harmonic transition-state theory on optB88-vdW//rev-vdW-DF2 gives the reaction Rh(Me-amd)(CO)₂* → Rh(CH₃NC(CH₃)NCH₂)(CO)₂* + H* on Rh(111) precovered with 6.4 CH₃ per nm² (1.57 nm² cell, Me-amd: N,N'-dimethylacetamidinate) (remark: the same calculation in rev-vdW-DF2 missed its lab check on clean surfaces' barriers; may be too fast, as any rise to the separated fragments isn't counted) a log10(k_1/s⁻¹), forward step, T = 200 °C of 4.5, a log10(k_1/s⁻¹), forward step, T = 300 °C of 6.0 and a log10(k_1/s⁻¹), forward step, T = 400 °C of 7.0. harmonic transition-state theory on optB88-vdW//rev-vdW-DF2 predicts that the reaction CHCHCHC* + O* → CCHCHC* + OH* on Ir(100) (remark: the same calculation in rev-vdW-DF2 missed its lab check on barriers) has a lg(k_f/s⁻¹) at 200 °C, site-normalised, unit coverages of 5.7, a lg(k_f/s⁻¹) at 300 °C, site-normalised, unit coverages of 6.9, a lg(k_f/s⁻¹) at 400 °C, site-normalised, unit coverages of 7.8 and a lg(k_rev/s⁻¹) at 300 °C, site-normalised, unit coverages of 5.1. harmonic transition-state theory on optB88-vdW//rev-vdW-DF2 gives the reaction Mo((CH3)3CN)2Cl2* → Mo((CH3)3CN)2Cl* + Cl* on Mo(110) precovered with 2.3 (CH3)3CN per nm² (slab cell with a surface area of 1.75 nm²) (remark: the same calculation in rev-vdW-DF2 missed its lab check on clean surfaces' barriers; it may split as it lands; the saddle has no imaginary mode on a rigid slab; may be too fast, as any rise to the separated fragments isn't counted) a log10(k_1/s⁻¹), forward step, T = 200 °C of 11.7, a log10(k_1/s⁻¹), forward step, T = 300 °C of 11.9 and a log10(k_1/s⁻¹), forward step, T = 400 °C of 12.1. harmonic transition-state theory on optB88-vdW//rev-vdW-DF2 gives dissociation of adsorbed HCOOH into adsorbed HCO and OH on Ru(10-15) with 1.8 cyclopentadienyl (Cp) per nm² already adsorbed (slab cell with a surface area of 1.69 nm²) (remark: the same calculation in rev-vdW-DF2 missed its lab check on clean surfaces' barriers) a log10(k_1/s⁻¹), forward step, T = 200 °C of 9.5, a log10(k_1/s⁻¹), forward step, T = 300 °C of 10.2, a log10(k_1/s⁻¹), forward step, T = 400 °C of 10.6 and a lg(k_rev/s⁻¹) at 300 °C, site-normalised, unit coverages of 0.5.